Task: estimate the r2SCAN ΔSCF on HSE06 geometries result for a Ge atom (bonded to 3 Ge at 2.50 to 2.54 Å; 0.0 Å from the defect's centre; 0.2 Å into the Ge from the interface) at a Ge dangling bond (backed by three Ge) (charge -1; 0.2 Å into the Ge from the interface) in a stack of HfO<sub>2</sub> on (001)-oriented Ge (remark: atoms' shifts narrowly missed their lab check; one small model of the interface; includes a wider rearrangement of the stack).
Answer: BE(Ge 2p) − mean BE(Ge 2p inside defect-free Ge) -1.17 eV